First-principles data

| formula | symmetry | functional | alloy formation enthalpy from the P63mc parent compounds ZnS and CdS [meV per atom] |
|---|---|---|---|
| zinc cadmium sulfide (ZnCd5S6) | P31m | Stillinger-Weber (force field) | 8.543 |